Compound  Symmetry  System  Theory  Remark  Result
Zr₄Co₇Ge₆  Im3̄m  Fe atom occupying a Ge lattice site (Fe_Ge), on 1 of 12 sublattice sites  DFT (PBEsol)  -  average DOS within approximately ±0.4 eV of the Fermi level 0.561 states/eV per atom; spin polarisation of the electronic states near the Fermi level 2.30 %; cell spin magnetic moment 3.095 μB; maximum spin magnetic moment on a single atom 2.188 μB
Cu₅In  P6̄2m  Pb atom occupying an In lattice site (Pb_In), on 1 of 6 sublattice sites  HSE06 hybrid DFT  -  average DOS within approximately ±0.4 eV of the Fermi level 0.249 states/eV per atom
Mo3Al2C  P4132  Zn substituting for Al, 1 in 16  DFT (PBEsol)  doubtful: the cells may differ in a second way, such as a distortion that only some of them made, so their differences needn't come from the stated change  average DOS within approximately ±0.4 eV of the Fermi level 0.635 states/eV per atom
Ba₂AgZn₃Sn₄  P4̄m2  neutral Sn interstitial (Snᵢ), cell size N_atoms = 30  SG4  -  average DOS within approximately ±0.4 eV of the Fermi level 0.309 states/eV per atom
NbB₃  C2/c  -  SCAN  -  average DOS within approximately ±0.4 eV of the Fermi level 0.236 states/eV per atom
Ta₂RuCo₂Ni₃  Amm2  -  N12  -  average DOS within approximately ±0.4 eV of the Fermi level 0.861 states/eV per atom; maximum spin magnetic moment on a single atom 0.000 μB
Nb₁₄MoIn  P4/mmm  Ta atom occupying a Nb lattice site (Ta_Nb) (site 2 of 5), on 1 of 28 sublattice sites  HSE06 hybrid DFT  -  average DOS within approximately ±0.4 eV of the Fermi level 0.841 states/eV per atom
Ti₅Te₄  I4/m  S atom occupying a Te lattice site (S_Te), on 1 of 12 sublattice sites  HSE06 hybrid DFT  -  average DOS within approximately ±0.4 eV of the Fermi level 0.596 states/eV per atom
Pd₃AuSb₈  R3̄  Pb atom occupying a Sb lattice site (Pb_Sb) (next to 1 Au, 2 Pd and 1 Sb), on 1 of 16 sublattice sites  HSE06 hybrid DFT  -  average DOS within approximately ±0.4 eV of the Fermi level 0.276 states/eV per atom
MgPt₅Ga  P4/mmm  -  DFT (PBEsol)  -  average DOS within approximately ±0.4 eV of the Fermi level 0.766 states/eV per atom
Ta₅Nb₂MoC₈  C2/m  Bi atom occupying a Ta lattice site (Bi_Ta) (site 1 of 4), on 1 of 10 sublattice sites  DFT (PBEsol)  -  average DOS within approximately ±0.4 eV of the Fermi level 0.349 states/eV per atom
L12 TiPd₃  -  Li atom occupying a Ti lattice site (Li_Ti), on 1 of 8 sublattice sites  LAK  doubtful: the average over energy may be far from the value at the Fermi level itself, and can even change the other way  average DOS within approximately ±0.4 eV of the Fermi level 0.330 states/eV per atom
Hf₄Zr₃Ti₃CuRh  R3m  -  r2SCAN meta-GGA  -  average DOS within approximately ±0.4 eV of the Fermi level 1.128 states/eV per atom
Zr2Fe3Ge  P63/mmc  neutral Zr vacancy, 36-atom cell  DFT (PBEsol)  -  average DOS within approximately ±0.4 eV of the Fermi level 0.712 states/eV per atom; spin polarisation of the electronic states near the Fermi level -11.02 %; cell spin magnetic moment 24.11 μB; maximum spin magnetic moment on a single atom 1.657 μB
Hf₃Rh₂CuGaAl₂  Cm  -  r²SCAN+SOC  doubtful: the average over energy may be far from the value at the Fermi level itself, and can even change the other way  average DOS within approximately ±0.4 eV of the Fermi level 0.334 states/eV per atom
NbRu₂Al  Fm3̄m  Mg atom occupying an Al lattice site (Mg_Al), on 1 of 8 sublattice sites  r2SCAN meta-GGA  -  average DOS within approximately ±0.4 eV of the Fermi level 0.245 states/eV per atom
Ti₃Al₃Si₂C₄  P3̄m1  neutral antisite Al on the Ti sublattice (Al_Ti) (6-fold site), cell size N_atoms = 48  HSE06 hybrid DFT  doubtful: the cells may differ in a second way, such as a distortion that only some of them made, so their differences needn't come from the stated change  average DOS within approximately ±0.4 eV of the Fermi level 0.151 states/eV per atom
Sr₂Pt₃AgAl₄  P4̄m2  Ca atom occupying a Sr lattice site (Ca_Sr), on 1 of 8 sublattice sites  DFT (PBEsol)  -  average DOS within approximately ±0.4 eV of the Fermi level 0.540 states/eV per atom
IrCuAl₆  P4/mmm  neutral vacancy on the Al sublattice (V_Al) (next to 8 Al and 4 Cu), cell size N_atoms = 32  r2SCAN meta-GGA  -  average DOS within approximately ±0.4 eV of the Fermi level 0.384 states/eV per atom
HfCu4Zn4  I4/mmm  In substituting for Zn, 1 in 12  BLYP  -  average DOS within approximately ±0.4 eV of the Fermi level 0.349 states/eV per atom
ordered Sc₄.₅Al₁.₅N  P3̄m1  neutral vacancy on the Sc sublattice (V_Sc) (14-fold site), cell size N_atoms = 28  r²SCAN+rVV10  -  average DOS within approximately ±0.4 eV of the Fermi level 0.702 states/eV per atom
Hf3Ir5B2  P4/mbm  Fe substituting for Ir (4-fold site), 1 in 20  DFT-LDA  -  average DOS within approximately ±0.4 eV of the Fermi level 0.328 states/eV per atom
coldwellite (Pd₃Ag₂S)  -  -  MS-PBEl  -  average DOS within approximately ±0.4 eV of the Fermi level 0.334 states/eV per atom
HfZr3Ti4N4  Pm  neutral Zr interstitial, 24-atom cell  HSEsol  doubtful: the average over energy may be far from the value at the Fermi level itself, and can even change the other way  average DOS within approximately ±0.4 eV of the Fermi level 0.341 states/eV per atom
Y2CrFe  R3m  V substituting for Cr, 1 in 7  HSEsol  -  average DOS within approximately ±0.4 eV of the Fermi level 0.790 states/eV per atom
Ti₃AlC₂ MAX phase  -  Sb atom occupying a Ti lattice site (Sb_Ti) (3-fold site), on 1 of 24 sublattice sites  HSE06 hybrid DFT  -  average DOS within approximately ±0.4 eV of the Fermi level 0.242 states/eV per atom
Nb8Al  Fmmm  neutral Nb-on-Al antisite, 36-atom cell  HSE12s  -  average DOS within approximately ±0.4 eV of the Fermi level 0.960 states/eV per atom
Ti₉ZnIn₂  P4/mmm  -  EV93  -  average DOS within approximately ±0.4 eV of the Fermi level 1.278 states/eV per atom
CrIrPt₂  P4/mmm  Ga atom occupying a Pt lattice site (Ga_Pt), on 1 of 16 sublattice sites  r2SCAN meta-GGA  -  average DOS within approximately ±0.4 eV of the Fermi level 0.912 states/eV per atom; spin polarisation of the electronic states near the Fermi level 49.41 %; cell spin magnetic moment 20.82 μB; maximum spin magnetic moment on a single atom 3.033 μB
NbW2Mo5  I4/mmm  -  DFT-LDA  -  average DOS within approximately ±0.4 eV of the Fermi level 0.505 states/eV per atom
ZrPdIn5  P4/mmm  Cu substituting for Pd, 1 in 4  DFT-LDA  -  average DOS within approximately ±0.4 eV of the Fermi level 0.508 states/eV per atom
CsCl-type TiRu  -  Na atom occupying a Ti lattice site (Na_Ti), doped with 12.5% sodium  WC  -  average DOS within approximately ±0.4 eV of the Fermi level 0.494 states/eV per atom